First-principles data

HfZrCN (P2_1/m) by SevenNet-l3i5 (machine-learned potential) => total energy with respect to the P2/m configuration with 25% unlike-atom pairs 1.062 meV per atom